Simulation summary

HSE predicts that Na substituting for Sr in infinite-layer SrCuO2 (P4/mmm) (1 in 8) (remark: doubtful) has a substitution energy E_sub of 3.84 eV.

SevenNet-l3i5+D3(BJ) (machine-learned potential) gives neutral O at an interstitial site (O_i) in trigonal Cd6SSe5 (No. 157) (36-atom host supercell, chemical potentials taken from the elemental phases) an energy of formation of -0.08 eV.

r²SCAN gives an atomically thin sheet of rhombohedral Cu2MoCl6 (No. 146) (thickness of 2 layers) a magnetic moment of 0.22 μB/atom.

HSE gives tetragonal MgInAl(100) surface (No. 129) (slab thickness = 10.8 Å) (remark: doubtful: it includes the strain energy of another functional's geometry) a surface energy σ of 0.58 J/m².

MACE-MPA-0 (machine-learned potential) predicts that a neutral Ga interstitial in SrRh4Ga6 (P-6m2) (33-atom cell, from the pure elements) has an energy of formation of 1.11 eV.

r²SCAN gives monoclinic LaYSiO5 (No. 7) an a-axis length of 9.158 angstrom, a unit cell dimension b of 7.370 angstrom, a c lattice constant of 6.809 angstrom and a cell angle beta (conventional cell) of 108.4 deg.

GGA-PBEsol gives neutral antisite Ni on the Pt sublattice (NiPt) in monoclinic Pt2NiAgCu8 (No. 10) (24-atom host supercell, chemical potentials taken from the elemental phases) an energy of formation of 0.64 eV.

HSEsol gives substitutional Zr on the Sr site (ZrSr) (13-fold site) in tetragonal BaSr3Zn2 (No. 99) (1 in every 12 substituted) a density of states within about 0.4 eV of the Fermi energy of 0.688 states/eV per atom.

r²SCAN predicts that Li substituting for Ag in AgAl4 (I4/mmm) (1 in 5) (remark: doubtful) has a density of states within about 0.4 eV of the Fermi energy of 0.314 states/eV per atom.

PET-MAD-S 1.6 (machine-learned potential) gives CsCuF3 (I4/mcm) a C44 of 28.82 GPa, a Poisson's ratio νH in the Hill approximation of 0.276, a longitudinal sound velocity vl (polycrystalline) of 3.609 km s⁻¹, an isotropic aggregate VS of 2.008 km s⁻¹ and a θD from elastic constants of 262.7 K.

r2SCAN+rVV10 predicts that Co substituting for Ag in φ-AgIn2 (I4/mcm) (1 in 8) (remark: doubtful: the k-mesh, or the interpolation on it, may be too coarse) has a density of states within about 0.4 eV of the Fermi energy of 0.399 states/eV per atom.

OFR2 predicts that the neutral Zn vacancy (VZn) (site 4 of 4) in monoclinic HgZn4S4Se (No. 8) (30-atom host supercell, chemical potentials taken from the elemental phases) (remark: doubtful: it includes the strain energy of another functional's geometry) has an energy of formation of 3.94 eV.

HSE06+D3 predicts that a sheet of SnGeSe4 (P21/m) (2 layers) has a mean nearest-neighbour (NN) spacing of 2.582 angstrom, a vertical distance between the top and bottom atoms of 9.488 angstrom and an avg. interlayer spacing of 6.292 angstrom.

r²SCAN predicts that monoclinic Nb5In2(100) surface (No. 12) (slab thickness = 9.9 Å) has a surface energy σ of 2.00 J/m².

r²SCAN predicts that trigonal CuPd6AuSn4(10-10) surface (No. 164) (slab thickness = 11.7 Å) has a surface energy σ of 1.04 J/m².

DFT-LDA predicts that monoclinic In2AsSb(100) surface (No. 12) (slab thickness = 13.5 Å) (remark: doubtful: it includes the strain energy of another functional's geometry) has a surface energy σ of 0.73 J/m².